Computed values

amorphous InGaZnO4 (cooled at 3 K/ps), O atom (bonded to 1 In and 3 Zn; 3.58 Å from the defect) at an O vacancy holding two H (charge +2; as one H on metal and a hydroxyl; the missing O was bonded to 1 In, 1 Ga and 2 Zn; nearest metals Ga at 1.9 Å, Zn at 2.1 Å, Zn at 2.5 Å, In at 2.6 Å and Ga at 3.5 Å) by r2SCAN meta-GGA (remark: not checked against measurements; a learned potential made the glass; includes a lasting rearrangement of the glass; without the cell's charged background, about 0.2 eV higher per unit of positive charge; with the core hole its sign may differ) -> O 1s binding energy shift without final-state effects, relative to the O average in the defect-free film 0.38 eV, initial-state oxygen 1s core-electron binding energy minus that of the same atom without the defect 0.84 eV